Task: estimate the PBEsol on r²SCAN+rVV10 geometries result for an unsupported 4-cation-layer (001) slab cleaved from ferroelectric o-Hf0.5Zr0.5O2 (Pca21) (polar along c, Hf and Zr ordered in alternate layers, positive face with 2 adsorbed H2O minus 1 H⁺, negative face with 2 adsorbed H2O plus 1 H⁺, all per 26 Å²) (remark: not checked against measurements; rough, as the bare film leaves this phase).
Answer: reaction energy per cell of the bare film taking up H2O (negative when exothermic) -5.772 eV

Q: What does LDA on r²SCAN+rVV10 geometries give for an unsupported 8-cation-layer (011) slab cleaved from ferroelectric o-ZrO2 (Pca21) (polarized along c, with OH⁻ and H⁺ bound to the positive and negative surfaces respectively, each at a coverage of 1 per 38 Å²) (remark: not checked against measurements; rough, as the bare film leaves this phase)?
A: The H2O adsorption energy per pair of charges placed on the faces, relative to the clean slab (negative if exothermic) is -1.078 eV.

Task: estimate the one-shot HSE06 on r²SCAN+rVV10 orbitals and geometries result for an unsupported 5-cation-layer (111) slab cleaved from ferroelectric o-HfO2 (Pca21) (polarization along c, H2O adsorbed on both sides, 2 per side per 45 Å² surface cell) (remark: the same calculation in r2SCAN+rVV10 missed its lab check; includes the effect of the field from its faces' net charge).
Answer: adsorption energy per H2O relative to the bare film (negative if favorable) -1.270 eV